DFT results

short-circuited TiN(111)/Hf₀.₅Zr₀.₅O₂(001)/TiN(111) capacitor with a polar Pca2_1 film and Ti-terminated electrodes, 8 cation planes thick, ordered alloy, rock-salt TiN strained to fit the film, abrupt single-domain model, polarization counted from cubic fluorite, with 1/6 O added for each outermost cation at its top interface, polarized away from the top interface by spin-polarized r2SCAN+rVV10 on geometries relaxed without spin (remark: not checked against measurements; the film became distorted at an interface; the reference film became distorted at an interface; includes any change in the interface's reconstruction) => energy change from the stoichiometric interface (relative to O2 at 0 K, uncorrected) -5.58 eV per O added
the reaction 2/3 Ru3(CO)12(g) + 3 SiH4(g) → Ru2Si3(s) + 8 CO(g) + 6 H2(g) by optB88-vdW//rev-vdW-DF2 (remark: this method missed its lab check, putting depositions too far uphill) => electronic reaction energy 3.24 eV, reaction free energy with each gas at 1 bar (200 °C) -3.88 eV, reaction free energy with each gas at 1 bar (300 °C) -5.23 eV, reaction free energy with each gas at 1 bar (400 °C) -6.57 eV
the gas-phase reaction HfCl3I → HfCl3 + I by a collision-limit estimate on r2SCAN-D4//PBE0-D3(BJ) (remark: not checked against measurements) => log10 of an upper bound on the high-pressure rate constant in s⁻¹ (200 °C) -22.1, log10 of an upper bound on the high-pressure rate constant in s⁻¹ (300 °C) -15.3, log10 of an upper bound on the high-pressure rate constant in s⁻¹ (400 °C) -10.6
α-cristobalite SiO₂(101) surface with 2.4 OSi(CH3)3 and 2.4 OH groups per nm², surface C atom (bonded to 3 H, and to F of the adsorbate; 1.5 Å above the adsorbate-free surface's top heavy atom) beside reacted ClF3 (split into CH3Cl (with CH3 from the slab, with no bond to the surface), CH3F (with CH3 from the slab, with no bond to the surface) and 2 × F (on Si)), coverage 0.61 per nm² by r2SCAN on r2SCAN+rVV10 geometries (remark: one of several forms of this termination; other products may be lower) => Bader charge of C (ground state) 0.52 e, Bader charge of C (with the core hole, counting its charge) -0.47 e
isolated neutral W–Tl atom pair, lowest electronic state found, relative to the separate atoms by scalar-relativistic r2SCAN (remark: not checked against measurements) => interaction energy (0.45 Å apart) 7882.5 eV, interaction energy (0.5 Å apart) 5494.6 eV, interaction energy (0.6 Å apart) 2822.4 eV, interaction energy (0.7 Å apart) 1567.4 eV, interaction energy (0.8 Å apart) 909.9 eV, interaction energy (0.9 Å apart) 546.9 eV
6-atom aluminum cluster adsorbed on θ-TaN(0001) whose next N sites are all filled by NH, lowest form found, unreacted with the surface by DFT-PBEsol (remark: the same calculation in r2SCAN+rVV10 missed its lab check; rests on an intact structure that is metastable against reacting with the surface; an idealized termination) => energy to split into adsorbed clusters of 4 and 2 atoms -0.49 eV
amorphous Si3N4 with 4.3 NH2 and 4.3 NH per nm², carrying the product of N-H* + Ru(EtCp)2 → N-Ru(EtCp)* + EtCpH, reaction Ru(EtCp)* + H2 → RuH(EtCp)* + H* (with that H on an atom that held the fragment), 1.16 nm² cell by rev-vdW-DF2//r2SCAN+rVV10 (remark: not checked against measurements; its edge-sharing tetrahedra may be unusually reactive; one patch of a glass that a learned potential made; the precursor's own reaction is doubtful; the reference surface relaxed to a lower form; the slab has a lower form) => transition-state energy (relative to the separated reactants) 0.34 eV, reaction energy (from the separated reactants to the adsorbed products) -0.38 eV
gaseous ZrH2F2, name: difluorodihydridozirconium by binary-encounter-Bethe (BEB) theory on Hartree-Fock orbitals with an ωB97M-V threshold (remark: not checked against measurements; Hartree-Fock's electronic state may differ from DFT's) => total electron-impact ionization cross section at 12 eV 0.0733 Å², total electron-impact ionization cross section at 15 eV 0.712 Å², total electron-impact ionization cross section at 20 eV 1.88 Å², total electron-impact ionization cross section at 30 eV 3.92 Å², total electron-impact ionization cross section at 50 eV 5.66 Å², total electron-impact ionization cross section at 70 eV 6.28 Å²